Calculated properties

formula; space group; functional; binding energy per atom relative to free atoms (SOC included) [eV atom⁻¹]
LaCuHf2N4; Cmcm; DFT-r2SCAN; 6.38
Y4RhIr3; P4/mmm; DFT-r2SCAN; 5.95
ScIrCl6; C2; r2SCAN+rVV10; 3.97
Na2Li6PtO6; R-3; DFT-r2SCAN; 3.96
Li4Pt3O8; R-3m; DFT-r2SCAN; 4.27
NaMgIrH4; P21/m; DFT-r2SCAN; 3.08
KTaH2Cl8; P-1; r2SCAN+rVV10; 3.41
Hf3ZrN3; I-43m; DFT-r2SCAN; 7.07
Hf2Fe2CoIrAl2; P-4m2; DFT-r2SCAN; 5.47
C20H30Cl2O2P2Pt; P-1; r2SCAN+rVV10; 4.55
RbNaPtF6; P312; DFT-r2SCAN; 3.70
Rb2TaNiS4; Fddd; r2SCAN+rVV10; 4.55
La2Ta2O7F2; C2/m; DFT-r2SCAN; 7.07
YTa3O9; Pnma; DFT-r2SCAN; 7.31
K2IrH6; Fm-3m; DFT-r2SCAN; 2.69
(2,2'-bipyridine)tetrachloroplatinum(IV) (PtC10N2H8Cl4); P-1; r2SCAN+rVV10; 4.79
K2OsNCl5; Pnma; DFT-r2SCAN; 3.52
Sc2NiPt2; Immm; DFT-r2SCAN; 5.53
RuTa2O7F; Cmmm; DFT-r2SCAN; 6.30
lithium tantalate (LiTaO3); Pnma; DFT-r2SCAN; 6.44
Sc4HfZr3; C2/m; DFT-r2SCAN; 4.80
Sc2HfSi2; P4/mbm; DFT-r2SCAN; 5.40
TaMnIrAl; F-43m; DFT-r2SCAN; 5.80
CuZnW2O8; P1; DFT-r2SCAN; 5.56
LiSc2TaN4; Fmm2; DFT-r2SCAN; 6.25
Na2Ta2(P2O7)3; P63/m; DFT-r2SCAN; 5.70
Na2Pt(BO3)2; R-3; DFT-r2SCAN; 5.28
NaLi6TaO6; R-3m; DFT-r2SCAN; 4.86
Li2PtH4; I4/mmm; DFT-r2SCAN; 2.99
MgHfCl6; P-31c; r2SCAN+rVV10; 4.18
C6H13Cl2NO2PtS; P-1; r2SCAN+rVV10; 4.04
LaHf2Ni9; R-3m; DFT-r2SCAN; 5.12